Calculated properties

1. amorphous InGaZnO4, O atom (neighbours Ga at 2.04 Å (which has 5 O), In at 2.05 Å (5 O), In at 2.18 Å (6 O); 2.61 Å from the defect) at interstitial H (charge -1; as H on metal; nearest metals Zn at 1.7 Å, Zn at 1.7 Å, In at 2.6 Å, Ga at 3.3 Å and Zn at 3.3 Å): HSE06 ΔSCF on r²SCAN geometries (remark: not checked against measurements; a learned potential made the glass; usually not the lowest form at this charge; without the cell's charged background, about 0.2 eV higher per unit of positive charge) oxygen 1s core-level binding energy minus its mean value in the film without defects -0.81 eV